Calculated properties

ordered Sc₀.₅In₀.₅N(010) in Pmmn, slab thickness = 4.5 Å
functional: LDA
mean nearest-neighbour distance: 2.182 Å
z_max − z_min of the slab's atomic positions: 2.375 Å
smallest interatomic separation: 2.112 Å

HfW2CrN2 in P4mm
functional: LDA
cell volume per atom: 11.5 A^3/atom

ordered LiFeP₀.₅As₀.₅ in P4mm, Mg atom occupying a Li lattice site (next to 4 As, 4 Fe and 1 P), doped with 25% magnesium
functional: rSCAN
mean density of states in a window of roughly ±0.4 eV centred on EF: 0.448 states/eV per atom

ordered In₀.₅Al₀.₂₅Ga₀.₂₅S₀.₇₅Se₀.₂₅ in Pm
functional: PBE+D3(BJ)
calculated band gap Eg: 1.21 eV